{"compound": "gaseous SnH3(NH2)", "system": "name: amidotrihydridotin", "method": "binary-encounter-Bethe (BEB) theory on G0W0 levels//ωB97X-D3(BJ)", "remark": "not checked against measurements", "total electron-impact ionization cross section at 70 eV [Å²]": 8.15, "total electron-impact ionization cross section at 100 eV [Å²]": 7.67, "total electron-impact ionization cross section at 200 eV [Å²]": 5.80, "total electron-impact ionization cross section at 500 eV [Å²]": 3.28, "total electron-impact ionization cross section at 1000 eV [Å²]": 1.95}
{"compound": "LaF3(0001)", "system": "reaction La* + 3 F* + 3 Hacnac(g) → La vacancy + La(acnac)3(g) + 3 HF(g) (acnac = 4-iminopent-2-en-2-olate) at a top La atom (originally bonded to 9 F), 1.33 nm² cell", "method": "ωB97M-V//r²SCAN+rVV10", "remark": "r2SCAN+rVV10 missed its lab check on which materials etch", "ΔE_overall per atom removed [eV]": 6.73}
{"compound": "cubic Y2O3", "space_group": "Ia-3", "system": "Ge on Y's site next to interstitial H, charge -1, spin 1/2, on the Y site with 6 O at a mean 2.28 Å, about C1 symmetry, nucleus: O with 1 Ge at 1.93 Å and 3 Y at 2.24 to 2.41 Å, 1.93 Å from the atom with the most spin", "method": "DD-PBE0 on HSE06 geometries", "remark": "this charge is never the stable one", "isotropic ¹⁷O hyperfine constant A_iso [MHz]": -3.52, "¹⁷O anisotropic HFCC A_aniso (A∥ = A_iso + 2A_aniso) [MHz]": -7.94, "¹⁷O CQ [MHz]": -2.71, "spin density integrated over the atom's Voronoi cell [electrons]": 0.053}
{"compound": "rock-salt magnesium oxide", "system": "Hg incorporated on the Mg sublattice (Hg_Mg), charge +1, spin 1/2, about D4h symmetry, nucleus: Hg with 6 O at 2.17 to 2.29 Å, part of the defect and with the most spin", "method": "PBEsol on HSE06 geometries", "remark": "the isotropic part lacks core polarization", "¹⁹⁹Hg isotropic hyperfine coupling constant A_iso [MHz]": -680, "anisotropic ¹⁹⁹Hg hyperfine constant b (A∥ = a + 2b) [MHz]": -135}
{"compound": "gas-phase abstraction Co(EtCp)2 + H → Co(cyclo[C(CH2CH2)CHCHCHCH])(EtCp) + H2", "method": "ωB97X-D3(BJ)", "remark": "a species has a lower, rearranged form", "S(products) − S(reactants) at 298 K and 1 bar [J/(mol K)]": 29.0, "ΔZPVE from reactants to products [kJ/mol]": -13.8}
{"compound": "the reaction NbI5* → NbI4* + I* on Si-terminated NbSi2(10-12) precovered with 6.5 CH3 per nm²", "system": "1.53 nm² cell", "method": "harmonic transition-state theory on RPBE//rev-vdW-DF2", "remark": "the barrier may be far too high, as the path may not begin at the reactant's lowest pose; the surface itself rearranges; the layer rearranges into a higher form than its reference, and a lower one may exist; may include a further rebuilding of the surface; may be too fast, as any rise to the separated fragments isn't counted", "log10(sr) at 300 °C, with sr the reactive sticking coefficient without blocking by the layer": -44.2}
{"compound": "F-covered Si(111) at 5.2 F atoms/nm², starting from the clean (2×2) reconstruction with adatoms and rest atoms", "system": "reaction HF(g) → F(surface) + 1/2 H2(g), 1.53 nm^2 surface supercell", "method": "HSE06//r²SCAN+rVV10", "remark": "r2SCAN+rVV10 missed its lab check on metals; a rebuilt layer, which a real surface needn't reach", "mean ΔE_rxn from zero up to this coverage [eV]": -1.82}
{"compound": "Zn_3 cluster on the clean InP(110) surface", "system": "lowest-energy flat-lying configuration", "method": "r²SCAN+rVV10", "remark": "may include a change of the surface itself", "smallest Zn-Zn separation within the cluster [Å]": 2.47, "shortest bond length to surface P [Å]": 2.32, "Σq_Bader over the cluster atoms [e]": 0.82, "net spin magnetization of the cluster by Hirshfeld partitioning [Bohr magnetons]": 0.0, "adhesion energy relative to the free cluster frozen in its supported geometry (positive = bound) [eV]": 3.52}
{"compound": "gas-phase dissociative ionization e⁻ + BMe2(acac) → BMe2⁺ + acac + 2 e⁻", "system": "acac: acetylacetonato", "method": "PBE0-D3(BJ)//ωB97X-D3(BJ)", "remark": "not checked against measurements", "thermochemical onset at 0 K [eV]": 11.56}
{"compound": "m-hafnium oxide", "system": "Si–Sn complex (Si_Hf–Sn_Hf), charge -1, spin 1/2, about C1 symmetry, nucleus: O with 1 Si at 1.67 Å and 2 Hf at 2.35 to 2.45 Å, 2.86 Å from the atom with the most spin", "method": "PBEsol on HSE06 geometries", "remark": "this charge is never the stable one", "isotropic ¹⁷O hyperfine constant A_iso [MHz]": -48.2, "¹⁷O anisotropic HFCC A_aniso (A∥ = A_iso + 2A_aniso) [MHz]": -4.33, "¹⁷O CQ [MHz]": -4.97, "spin density integrated over the atom's Voronoi cell [electrons]": 0.048}
{"compound": "bare C54-TiSi2(001)", "system": "Si atom (bonded to O and 3 C) of intact adsorbed SiMe3(OMe), coverage 0.64 per nm²", "method": "r²SCAN+rVV10", "remark": "the thin slab distorts; the surface is metastable, as it has a lower form; at best metastable, as a reacted form is lower; a bond of the surface opens", "internuclear distance of the silicon-oxygen bond [Å]": 1.72, "internuclear distance of the silicon-carbon bond [Å]": 1.86, "z coordinate relative to the highest non-hydrogen atom of the slab without adsorbate [Å]": 3.5}
{"compound": "Ti2N", "space_group": "P42/mnm", "system": "Rh on N's site, rich limits set by the pure elements or spontaneous vacancies, ignoring other compounds", "method": "optB86b-vdW on r²SCAN geometries", "remark": "not checked against measurements", "Rh impurity formation energy in the Ti-rich limit, referenced to bulk Rh [eV]": 2.59, "Rh impurity formation energy in the N-rich limit, referenced to bulk Rh [eV]": 6.94}
{"compound": "Si0.5Ge0.5(100) bearing OH at the Si end and H at the Ge end of each dimer, zigzagging along the dimer row", "system": "band of the Ge-H stretch of GeH bonded to Ge and two Si (one mode per cell) at the reacting site after the step O-H* + MoO2Cl2 → O-MoO2Cl* + HCl, supercell cross-section 1.2 nm²", "method": "GGA-PBEsol", "remark": "not checked against measurements; one random arrangement of the alloy; the product may have lower forms; rough, from few k-points", "infrared intensity per cell, sum of the two in-plane polarizations [km/mol]": 54}
{"compound": "monoclinic gallium oxide", "system": "N–Zn complex (N_O–Zn_Ga), charge +2, spin 1, on the Ga site with 4 O at a mean 1.84 Å and the O site with 3 Ga at a mean 1.91 Å, about C1 symmetry", "method": "PBEsol on HSE06 geometries", "remark": "such values missed their lab check; the ground state is unsure; not corrected for spin contamination; values under 150 MHz may be the supercell's", "spin-spin dipolar zero-field splitting parameter D [MHz]": 29446, "spin-spin ZFS parameter abs(ESS) [MHz]": 149}
{"compound": "Ga-Zn-O in the amorphous phase (Ga:Zn at. ratio 5:1)", "system": "Ga atom (bonded to 6 O at 1.91 to 2.10 Å), quenched, defect-free, sample ID 3", "method": "HSE06 on r²SCAN geometries", "remark": "such values missed their lab check; a learned potential made the glass", "NQCC C_Q for Ga-71 [MHz]": 17.2}
{"compound": "cubic BN (F-43m) doped with Mg on 3.12% of the B sites (2.7×10²¹ cm⁻³)", "system": "non-SOC calculation, ordered array of neutral impurities, host at its undoped r2SCAN lattice constants", "method": "r²SCAN", "remark": "not checked against measurements; its carriers are neither clearly free nor bound; the valence band edge is ill-defined", "doping-induced valence-band-edge shift ΔEv for the lowest split component (minority spin) [eV]": -0.642, "spectral weight of the lowest sublevel of the split VB edge for minority spin [%]": 28, "doping-induced shift of the second-lowest level of the split valence band edge (minority spin) [eV]": 0.344, "spectral weight of the second-lowest minority-spin level derived from the valence-band edge [%]": 69}
{"compound": "Rh3Li", "space_group": "Imm2", "system": "J ∥ [11-1] on (101), single crystal, Fuchs-Sondheimer-type diffuse surfaces with p = 0", "method": "r²SCAN + a Boltzmann size-effect model", "remark": "not checked against measurements; its bulk resistivity comes from a calculation that missed its lab check", "thin-film resistivity at 295 K and 5 nm thickness [uOhm cm]": 24.5, "thin-film resistivity at 295 K and 10 nm thickness [uOhm cm]": 20.6, "thin-film resistivity at 295 K and 20 nm thickness [uOhm cm]": 18.5}
{"compound": "reactant complex (RC) of the protolysis GaF3(g) + CH3CH2OH(g) → Ga(CH3CH2O)F2(g) + HF(g)", "system": "spin singlet", "method": "r²SCAN-D4//ωB97X-D3(BJ)", "remark": "not checked against measurements", "enthalpy relative to the separated reactants at 298 K [kJ/mol]": -132.0}
{"compound": "4H-silicon carbide", "system": "S incorporated on the C sublattice (S_C), 4H polytype, charge +2, C3v symmetry, atom: the defect's S, with 4 Si as neighbours", "method": "RPBE at r²SCAN's lattice", "highest local vibrational mode (LVM) frequency with only this atom allowed to move [cm⁻¹]": 406}
{"compound": "reaction Ru(dmbd)(CO)3* → Ru(CH3C(CH2)C(CH2)CH2)(CO)3* + H* on Al-terminated RuAl(100) precovered with 1.2 dmbd per nm²", "system": "1.61 nm² cell, dmbd: 2,3-dimethylbutadiene", "method": "rev-vdW-DF2", "remark": "this method missed its lab check on clean surfaces' barriers; the barrier may be far too high, as the path may not begin at the reactant's lowest pose", "reaction barrier measured from the adsorbed reactant [eV]": 1.57}
{"compound": "SiH2Cl2 adsorbed on bare TaC(100)", "system": "coverage 0.78 per nm², intact", "method": "r²SCAN+rVV10", "remark": "this method missed its lab check; at best metastable, as a reacted form is lower in r2SCAN+rVV10", "adsorption energy (negative if bound) [eV]": -1.90}
{"compound": "amorphous SiO2 on monolayer MoS2", "system": "O vacancy (charge +2; 2.7 Å into the amorphous SiO2 from the interface; nearest its centre are Si at 2.3 Å, O at 2.4 Å and O at 2.6 Å) in a stack", "method": "PBEsol on HSE06+D3(BJ) geometries", "remark": "atoms' shifts narrowly missed their lab check; one small model of the interface; atoms move off their sites; not converged with the cell's size", "initial-state Si 2p binding energy shift due to the defect, for a single atom 2.3 Å from the defect centre [eV]": 1.96, "initial-state O 1s binding energy shift due to the defect, for a single atom 2.4 Å from the defect centre [eV]": 1.81, "initial-state O 1s binding energy shift due to the defect, for a single atom 2.6 Å from the defect centre [eV]": 1.83, "initial-state O 1s BE shift due to the defect for the atom with the lower of 2 distinct values 2.9 Å from its center [eV]": 1.04, "initial-state O 1s core-level shift (CLS) in binding energy due to the defect for a single atom at 2.9 Å from its centre (higher in value of 2 inequivalent sites there) [eV]": 1.51, "initial-state O 1s binding energy shift due to the defect, for a single atom 3.0 Å from the defect centre [eV]": 1.92}
{"compound": "amorphous In-Ga-Zn oxide (In:Ga:Zn = 3:2:1)", "system": "O atom (bonded to 3 In and 1 Ga; 3.13 Å from the defect) at interstitial H (charge -1; as H on metal; nearest metals In at 1.8 Å, Ga at 2.0 Å, Zn at 2.0 Å, Ga at 2.8 Å and Ga at 3.1 Å)", "method": "LAK on r²SCAN geometries", "remark": "such values missed their lab check; a learned potential made the glass; usually not the lowest form at this charge", "oxygen-17 quadrupolar coupling C_Q [MHz]": -1.59}
{"compound": "aqueous cleavage of the Si-N bond of Si(OSi(OH)3)(OH)2-NHSiH3 (a cluster model of nitride with silica on it) by water (helped by NH3)", "system": "1 M etchant, 3 more waters treated explicitly, associative channel", "method": "ωB97M-V/C-PCM//B3LYP-D4", "remark": "this method missed its lab check; ωB97M-V's Si-N barriers are far below those from measured etch rates", "ΔG‡(25 °C, largest rise from reactants or any earlier minimum) [kJ/mol]": 59.6, "base-10 logarithm of the per-bond Eyring rate in s⁻¹ at 25 °C and an etchant concentration of 1 mol L⁻¹": 2.3}
{"compound": "initially bare Mo(100), after adsorbing 20.2 H per nm²", "system": "removal of one surface atom as Mo(g), 0.79 nm² cell", "method": "rev-vdW-DF2//r²SCAN+rVV10", "remark": "not checked against measurements; an upper bound; r2SCAN+rVV10's magnetism here may be an artefact", "ΔE_removal at the most favorable site found, with any ligands drawn from the surface [eV]": 7.68}
{"compound": "the reaction Rh(hfac)(CO)2* → Rh(CF3C(O)CC(CF3)O)(CO)2* + H* on Rh(211) precovered with 10.1 H per nm²", "system": "1.78 nm² cell, hfac: hexafluoroacetylacetonate", "method": "RPBE//rev-vdW-DF2", "remark": "the barrier may be far too high, as the path may not begin at the reactant's lowest pose; the reactant is unbound in this method, so this means little", "reaction barrier measured from the adsorbed reactant [eV]": 1.03}
{"compound": "α-quartz SiO2(10-10) (vicinal silanol density 7.6 nm⁻²)", "system": "Al atom (in C2H6Al; bonded to 2 C, and to 2 O of the surface) of the adsorbed product of the step O-H* + AlMe3 → O-AlMe2* + CH4, at a coverage of 0.76/nm²", "method": "r²SCAN ΔSCF on r²SCAN+rVV10 geometries", "remark": "not checked against measurements; the product may have lower forms", "Al 2p3/2 binding energy shift relative to Al bonded to 3 C in gas-phase trimethylaluminum [eV]": -0.45, "initial-state effect on the Al 2p3/2 CLBE shift, referenced to Al bonded to 3 C in AlMe3 vapor [eV]": 0.31, "aluminum 2p3/2 core-level shift, final-state component, relative to Al bonded to 3 C in gaseous trimethylaluminum (TMA) [eV]": -0.76}
{"compound": "gas-phase dissociation MgPh2 → MgPh + Ph", "method": "ωB97M-V//ωB97X-D3(BJ)", "remark": "not checked against measurements", "BDE at 0 K [eV]": 3.15}
{"compound": "Ga-Zn-O in the amorphous phase (Ga:Zn at. ratio 1:2)", "system": "O atom (bonded to 3 Zn; 3.36 Å from the defect) at an O vacancy (charge +2; the missing O was bonded to 1 Ga and 3 Zn; nearest metals Ga at 2.1 Å, Zn at 2.4 Å, Zn at 2.4 Å, Zn at 2.6 Å and Zn at 3.3 Å)", "method": "HSE06 on r²SCAN geometries", "remark": "such values missed their lab check; a learned potential made the glass; includes a lasting rearrangement of the glass", "oxygen-17 quadrupolar coupling C_Q [MHz]": -2.79}
{"compound": "Ga-Zn-O in the amorphous phase (Ga:Zn at. ratio 1:1)", "system": "O atom (bonded to 1 Ga and 3 Zn at 1.84 to 2.11 Å) (the higher in coupling of 2 such), quenched, defect-free, sample ID 7", "method": "r²SCAN", "remark": "such values missed their lab check; a learned potential made the glass", "oxygen-17 quadrupolar coupling C_Q [MHz]": 2.64, "asymmetry parameter η of the electric field gradient tensor": 0.65}
{"compound": "MoN", "space_group": "Pnma", "system": "dissolved Bi, rich limits set by the pure elements or spontaneous vacancies, ignoring other compounds", "method": "optB86b-vdW on r²SCAN geometries", "remark": "the same calculation in r2SCAN missed its lab check; the perfect host can distort, which makes this less sure; this route is in doubt", "equilibrium activation energy Q for diffusion via Mo vacancies in the Mo-rich limit, measured from its lowest-energy site [eV]": 3.08, "activation energy for Mo-vacancy-mediated diffusion at equilibrium under N-rich conditions, referenced to the most stable site [eV]": 2.01}
{"compound": "Mg_Al substitution at the Σ3 (111)[1-10] STGB in CsCl-type NiAl", "system": "3.52 solute atoms/nm²", "method": "LAK + Landauer transport", "remark": "the same calculation in r2SCAN missed its lab check on pure metals' clean boundaries; may not be converged", "ΔRA relative to the clean boundary [fΩ m²]": 0.293, "ASR (area-specific resistance) [fΩ m²]": 1.01, "average reflection probability R [%]": 52.2, "Landauer G/A [×10¹⁵ S/m²]": 0.5159}